First-principles data

According to HSEsol, the (110) surface of Sc2NiAl in P4/mmm (4.5 Å film) (remark: doubtful: it includes the strain energy of another functional's geometry) has a surface energy of 1.53 J m⁻².